Simulation summary

Y2AgTl (Fm-3m), (211) surface / DFT-r2SCAN / surface energy per unit area: 1.13 J m-2